First-principles data

| compound | space group | system | theory | remark | result | experiment |
|---|---|---|---|---|---|---|
| tungsten(III) chloride | R-3c, no. 167 | - | rSCAN | doubtful: a missing or small moment may come from starting with too little spin, or none | density of states within about 0.2 eV of the Fermi energy 0.861 states/eV per atom | - |
| Hf3O8Pb | Immm, no. 71 | -3% biaxial strain in the (001) plane, other dimensions held | r2SCAN meta-GGA | - | E(ε) − E(0) 44.17 meV/atom; average of the two in-plane principal stresses (tension taken as positive) -19.70 GPa | - |
| Rh3Ru | I4/mmm, no. 139 | - | DFT-LDA | - | lowest optical phonon frequency at Γ (imaginary shown as negative) 180.2 1/cm | - |
| C2CrN4Nb4V | Cm, no. 8 | +1.5% biaxial strain in the (100) plane | PET-OMAD-S (machine-learned potential) | - | E(ε) − E(0) 9.403 meV/atom; average of the two in-plane principal stresses (tension taken as positive) 9.729 GPa | - |
| P2S4TiZr3 | Pm, no. 6 | - | r²SCAN+D3(BJ) | - | calculated energy band gap 0.00 eV | - |
| MgZnO2 | P4/mmm | - | DFT (PBEsol) | - | E_form -2.08 eV atom⁻¹ | - |
| GeAs2Te4 | R-3m | - | r²SCAN+rVV10 | - | average volume per atom 27.8 Å³/atom | - |
| Hf2RhRu | Fm-3m, no. 225 | - | DFT (PBEsol) | - | average volume per atom 16.7 Å³/atom | - |
| Rb2AuH5 | I4mm | +3.6% biaxial strain in the (001) plane | DFT (PBEsol) | - | lowest optical phonon frequency at Γ (imaginary shown as negative) 57.63 1/cm | - |
| BCV2 | Amm2, no. 38 | - | HSE06 hybrid DFT | - | density of states within about 0.2 eV of the Fermi energy 0.359 states/eV per atom; avg. Fermi velocity vF 5.486 10⁵ m/s | - |
| Cs2HRbTe | P4/mmm, no. 123 | - | DD-r²SCANH | - | calculated minimum direct band gap 3.738 eV | - |
| Hf3S3SeTe2 | P31m, no. 157 | +2.25% shear strain between [11-20] and [0001] | HSE06+D3(BJ) | - | calculated minimum direct band gap 1.566 eV; E(ε) − E(0) 0.603 meV/atom; shear stress component 0.345 GPa | - |
| C15 Bi2Rb | - | - | DFT (PBEsol) | doubtful | density of states within about 0.2 eV of the Fermi energy 0.678 states/eV per atom | - |
| LaLuMg3Sc | I4/mmm, no. 139 | - | r2SCAN meta-GGA | - | E_form -0.06 eV atom⁻¹ | - |
| Ag4CuAu3As4 | I-42m | - | DFT (PBEsol) | - | density 10.69 g/cm3; mean nearest-neighbour distance 2.630 Å; length of lattice vector a 5.846 Å; cell length c 12.59 Å; average distance from the As site to its 9 nearest neighbors 2.794 Å | - |
| Ag2AlCu2 | I4/mmm, no. 139 | - | HSE06 hybrid DFT | - | E_form -0.08 eV atom⁻¹ | - |
| BiS2SeY | P2/m, no. 10 | - | rev-vdW-DF2 | doubtful | effective mass of electrons 0.31 m_0 | - |
| Cd3GaIn2P3Se3 | Cm, no. 8 | at 2 GPa | MACE-MPA-0+D3(BJ) (machine-learned potential) | - | lowest optical phonon frequency at Γ (imaginary shown as negative) 40.37 1/cm | - |
| BrErS | Pmmn, no. 59 | - | HSE06+D3(BJ) | - | directionally averaged hole effective mass (harmonic mean) 0.447 m_0; maximum site-projected spin moment 2.992 Bohr magnetons | - |
| AlB4Zr | Pmmm, no. 47 | 1 + 1 superlattice | r²SCAN+D3(BJ)-ATM | - | calculated energy band gap 0.00 eV | - |
| BiBrCaMg | R-3m, no. 166 | - | GW (G₀W₀@HSE06) | - | calculated minimum direct band gap 2.323 eV | - |
| Ba2MnZn2Sb2O2 | I4/mmm | - | DFT (PBEsol) | - | c13 38.74 GPa; c33 66.39 GPa; c44 33.79 GPa; maximum site-projected spin moment 4.059 Bohr magnetons; Poisson's ratio (Voigt–Reuss–Hill average) 0.276; longitudinal wave velocity of the polycrystalline aggregate 3.976 km/s | - |
| Ag2In | Cmcm | - | HSE06 hybrid DFT | without LO-TO splitting | highest-frequency Γ mode without LO–TO splitting 154 1/cm | - |
| InO2SeZr4 | P-6m2, no. 187 | - | DFT (PBEsol) | - | c33 223.6 GPa; c44 76.40 GPa; Poisson's ratio (Voigt–Reuss–Hill average) 0.322; longitudinal wave velocity of the polycrystalline aggregate 5.312 km/s; transverse sound velocity vt of the polycrystalline aggregate 2.721 km/s; ΘD (elastic) 357.6 K | - |
| MgNi2ScY | I-4m2, no. 119 | on the lattice of MgYScPt2 | mBEEF | - | density of states within about 0.2 eV of the Fermi energy 0.852 states/eV per atom | - |
| Br2Mg2Se | P-3m1, no. 164 | - | RS-DDH | - | calculated minimum direct band gap 4.885 eV | - |
| rock-salt SrO | Fm-3m | - | TM | - | E_form -2.83 eV atom⁻¹ | formation enthalpy = -592 kJ/mol (298 K) |
| Al4AsP2Sb | Pmm2, no. 25 | - | PET-MAD-S 1.6 (machine-learned potential) | - | Voigt–Reuss–Hill shear modulus 38.86 GPa; polycrystalline Young's modulus (Hill) 97.72 GPa; Poisson's ratio (Voigt–Reuss–Hill average) 0.257; Vickers hardness (empirical model) 5.868 GPa; longitudinal wave velocity of the polycrystalline aggregate 6.018 km/s; transverse sound velocity vt of the polycrystalline aggregate 3.440 km/s | - |
| NiPb2Pt | P-3m1, no. 164 | - | HSE06 hybrid DFT | - | density of states within about 0.2 eV of the Fermi energy 0.356 states/eV per atom; avg. Fermi velocity vF 10.84 10⁵ m/s; Voigt–Reuss–Hill shear modulus 38.93 GPa; polycrystalline Young's modulus (Hill) 104.0 GPa; c11 141.4 GPa; c12 87.44 GPa | - |
| hexagonal lanthana | - | +2.4% biaxial strain in the (10-10) plane | r2SCAN meta-GGA | - | cell length c 6.268 Å; density 6.465 g/cm3; mean nearest-neighbour distance 2.417 Å; shortest La–neighbor distance in the first coordination shell 2.365 Å; maximum first-shell La–neighbour separation r_max 2.817 Å; out-of-plane strain normal to (10-10) -2.551 % | unstrained La2O3 (P-3m1): density = 6.51 g/cm³ (approximate); unstrained La2O3 (hexagonal, P-3m1): a = 3.938, c = 6.136 Å |
| BaCuO4 | P-1 | - | DFT (PBEsol) | - | calculated energy band gap 0.72 eV | - |
| CsK2AgO2 | I4/mmm | - | DFT (PBEsol) | - | average volume per atom 23.2 Å³/atom | - |